Calculated properties

At the hybrid DFT (HSE06) level, the point defect Cd_Ag in tetragonal lithium silver aluminum selenide LiAgAl2Se4 in No. 82 (1 out of 4) shows a calculated largest Eg near the Fermi energy of 2.675 eV and a calculated energy of the lowest unoccupied state relative to the highest occupied state of 0.000 eV.

At the B3LYP level, the point defect H_i× in trigonal magnesium cadmium zinc sulfide MgCdZn4S6 in No. 156 (36-atom supercell) shows a calculated largest Eg near the Fermi energy of 2.386 eV and a calculated energy of the lowest unoccupied state relative to the highest occupied state of 0.000 eV.